Computed values

* rutile germania, nitrogen-nitrogen pair (N(O)–N(O)), charge 0, spin 1, about C2h symmetry, nucleus: Ge with 5 O at 1.86 to 1.92 Å and 1 N at 1.91 Å, 1.91 Å from the atom with the most spin, mean of 4 alike: hybrid DFT (HSE06) quadrupole coupling eQVzz/h of ⁷³Ge 33.0 MHz, field-gradient asymmetry η 0.48, net spin on the atom (in its Voronoi cell) -0.006 electrons, net s spin on the atom (in its PAW sphere) -0.006 electrons, net p spin on the atom (in its PAW sphere) -0.009 electrons, net d spin on the atom (in its PAW sphere) 0.002 electrons